First-principles data

## MgHf2N3 [Pnma]
r²SCAN, from the optical spectrum results
plasma energy of the free electrons: 5.03 eV